Calculated properties

With ωB97M-V/C-PCM//B3LYP-D4, we obtain for the solution-phase Si-Si bond oxidation of SiH₂(SiH₃)-SiH₃ (Si cluster model, oxidizer: HOCl, solvent: water) (oxidation by a one-step mechanism, 1 mol dm⁻³ etchant, 3 explicit water molecules added) (remark: this method missed its lab check) a Gibbs free energy of the reactant complex relative to the separated reactants at 25 °C of 34.7 kJ/mol, a Gibbs energy of the transition state relative to the separated reactants (2 Si-O bonds form, Si-Si breaks, O-Cl breaks and 2 H transfers, 25 °C) of 124.2 kJ/mol and a Gibbs energy ΔG of the post-reactive complex relative to the reactants at infinite separation (25 °C) of -392.4 kJ/mol.

With r2SCAN-D4/SMD//B3LYP-D4, we obtain for the aqueous oxidation of the Si-Si bond of Si(OSiH3)(SiH3)2-SiH3 (a cluster model of silicon under its native oxide) by HO2⁻ (extra explicit H2O: 3, etchant: 1 mol/L, reaction type: multistep oxidation) (remark: this method missed its lab check) a Gibbs free energy of the reactant complex relative to the separated reactants at 25 °C of 21.8 kJ/mol, a free energy of INT1 (bond still intact) relative to isolated reactants at 25 °C of 13.6 kJ/mol, a Gibbs energy of the second transition state relative to the separated reactants (Si-O forms and Si-O breaks, 25 °C) of 21.3 kJ/mol, a G_rel of intermediate 2 (adduct, 25 °C, reference: reactants at infinite separation) of -1.3 kJ/mol, a Gibbs energy of the third transition state relative to the separated reactants (Si-O forms, Si-Si breaks and O-O breaks, 25 °C) of -12.4 kJ/mol and a Gibbs energy ΔG of the post-reactive complex relative to the reactants at infinite separation (25 °C) of -515.2 kJ/mol.